Computed values

- bare Ge(100) in the p(2×2) buckled-dimer reconstruction, surface Ge atom (bonded to 3 Ge, and to Co of the adsorbate; 0.5 Å below the adsorbate-free surface's top heavy atom) beside intact adsorbed dicobalt hexacarbonyl tert-butylacetylene, adsorbed at an areal density of 0.78/nm²: PBEsol ΔSCF on r²SCAN+rVV10 geometries (remark: its lab check passed, but had no case like this; partly dissociated, with a bond stretched by over 18%; a 3p hole stands in for the 3d one) E_B(Ge 3d5/2) (adsorbate-free surface E_vac = 0, calibrated to one experimental line) 33.84 eV, Ge 3d5/2 CLS relative to the substrate component 0.02 eV